Formula & Symmetry & Case & Theory & Remark & Result \\
\hline
epitaxial Al$_{0.25}$Ga$_{0.75}$N on GaN(0001) with no misfit strain relaxation & - & Ga atom (bonded to 4 N at 1.95 to 1.97 Å; 4.9 Å from the defect's centre; 1.0 Å into the Al0.25Ga0.75N from the interface at the N face (000-1) of GaN) at interstitial H (charge -1; 0.3 Å into the Al0.25Ga0.75N from the interface at the N face (000-1) of GaN) in a stack & r2SCAN ΔSCF on HSE06 geometries & atoms' shifts narrowly missed their lab check; one small model of the interface; the alloy is an ordered stand-in; includes this model's interface dipole & core-level Ga 2p binding-energy shift (relative to the mean line inside the GaN without the defect) -0.27 eV \\
pseudomorphic Al0.25Ga0.75As on GaAs(001) & - & Ga atom (bonded to 4 As at 2.46 Å; 0.7 Å into the Al0.25Ga0.75As from the interface) in a stack & PBEsol ΔSCF on HSE06 geometries & atoms' shifts narrowly missed their lab check; one small model of the interface; the alloy is an ordered stand-in; includes this model's interface dipole & core-level Ga 2p binding-energy shift (relative to the mean line inside the GaAs) 0.03 eV; initial-state part of the Ga 2p shift (relative to the mean line inside the GaAs) 0.02 eV; final-state (screening) part of the Ga 2p shift (relative to the mean line inside the GaAs) 0.01 eV \\
non-crystalline In–Ga–Zn oxide with [In]:[Ga]:[Zn] = 5:1:3 & - & Ga atom (neighbours O at 1.82, 1.83, 1.84 and 1.88 Å; nearest metal Ga at 3.09 Å), sample 1, generated by quenching, no defect introduced & HSE06 ΔSCF on r2SCAN geometries & not checked against measurements; a learned potential made the glass & core-level Ga 2p binding-energy shift (relative to its element's mean in the defect-free film) 0.35 eV \\
amorphous GaZnO_x (Ga/Zn = 5/1) & - & metal atom (of those within 4 Å) whose 1s level changes most at an O vacancy (charge +2) & r2SCAN ΔSCF & not checked against measurements; a learned potential made the glass; without the cell's charged background, about 0.2 eV higher per unit of positive charge; some sites include a lasting rearrangement of the glass & core-level Ga 2p binding-energy shift (relative to its element's mean in the defect-free film, mean over 7 sites where that is Ga) 0.64 eV; core-level Ga 2p binding-energy shift (relative to its element's mean in the defect-free film, lowest of 7 sites where that is Ga) -0.20 eV; core-level Ga 2p binding-energy shift (relative to its element's mean in the defect-free film, highest of 7 sites where that is Ga) 1.16 eV \\
non-crystalline In–Ga–Zn oxide with [In]:[Ga]:[Zn] = 4:1:1 & - & metal with a share of the trapped electrons at an O vacancy (charge 0) & r2SCAN ΔSCF & not checked against measurements; a learned potential made the glass; some sites aren't minima in HSE06 & core-level Ga 2p binding-energy shift (relative to its element's mean in the defect-free film, mean over 5 sites where that is Ga) -0.24 eV; core-level Ga 2p binding-energy shift (relative to its element's mean in the defect-free film, lowest of 5 sites where that is Ga) -0.34 eV; core-level Ga 2p binding-energy shift (relative to its element's mean in the defect-free film, highest of 5 sites where that is Ga) -0.09 eV; scatter (1σ) of the core-level Ga 2p binding-energy shift (over 5 sites where that is Ga) 0.10 eV \\
non-crystalline In–Ga–Zn oxide with [In]:[Ga]:[Zn] = 2:1:2 & - & Ga atom (with a share of the trapped electrons; neighbours O at 1.87, 1.87 and 1.97 Å; nearest metal Zn at 2.55 Å; 1.53 Å from the defect) at an O vacancy (charge 0; the missing O was bonded to 1 In, 1 Ga and 1 Zn; nearest metals Ga at 1.5 Å, Zn at 1.6 Å, In at 2.2 Å, Zn at 3.3 Å and Zn at 3.4 Å) & LAK ΔSCF on r2SCAN geometries & not checked against measurements; a learned potential made the glass & core-level Ga 2p binding-energy shift (relative to its element's mean in the defect-free film) -0.42 eV \\
amorphous InGaZnO$_4$ with a low mass density of 4.75 g cm⁻³ & - & Ga atom (neighbours O at 1.83, 1.88 and 1.93 Å; H at 1.53 Å; nearest metal In at 2.99 Å; 1.53 Å from the defect) at an O vacancy holding two H (charge 0; as two H on metals; the missing O was bonded to 1 In, 1 Ga and 1 Zn; nearest metals Ga at 2.0 Å, Zn at 2.2 Å, In at 2.2 Å, Ga at 3.0 Å and Zn at 3.7 Å) & r2SCAN ΔSCF & not checked against measurements; a learned potential made the glass & core-level Ga 2p binding-energy shift (relative to its element's mean in the defect-free film) -0.13 eV \\
β-Ga2O3 & C2/m & Al on Ga's site next to interstitial H, charge +1, on the Ga site with 6 O at 1.94 to 2.08 Å, atom: Ga with 4 O at 1.81 to 1.94 Å, 2.3 Å from the defect & PBEsol ΔSCF on r2SCAN geometries & such values missed their lab check, which had only other elements & core-level Ga 2p binding-energy shift (relative to the same site in the perfect crystal) 0.74 eV; core-level Ga 2p binding-energy shift (relative to the mean over Ga's sites in the perfect crystal) 0.81 eV \\